Simulation summary

Ni7Ge in Fm-3m, No. 225 by r2SCAN meta-GGA -> lowest plasmon frequency 13.86 eV
double perovskite TaNdSr2O6, neodymium vacancy defect by r2SCAN with HSE06 band edges (remark: 4f levels left out) -> triple donor level (+3/+2) above E_v 0.70 eV, triple donor level (+3/+2) below E_c 4.57 eV
Pt5CoFe2 in Pbam, No. 55 by r2SCAN meta-GGA -> Fe-site V_zz -0.83 ×10²¹ V/m²
LiRb5O2Te in P4/mmm, No. 123, oxygen-on-tellurium antisite defect by r2SCAN+rVV10 with HSE06 band edges -> classical energy barrier to non-radiative electron capture by the defect in charge state +1 0.39 eV
IrFeCaC2 in Cm, No. 8 by r2SCAN meta-GGA -> asymmetry parameter of the electric field gradient at Fe 0.65
Al3ScY5 in P-62m, No. 189 by r2SCAN meta-GGA -> density of states at the Fermi energy 0.61 per eV per atom
YP3O9 in Cc by r2SCAN meta-GGA -> square root of the per-axis mean-square displacement (MSD) of Y at 0 K 0.038 Å, square root of the per-axis mean-square displacement (MSD) of P at 0 K 0.043 Å, square root of the per-axis mean-square displacement (MSD) of O at 0 K 0.065 Å
UBa2Na2O2S4 in P-1, No. 2, holmium at the sodium position, in the growth limit that most favours this defect by r2SCAN with HSE06 band edges (remark: further charges may be stable) -> formation energy for E_F in the middle of the band gap 0.24 eV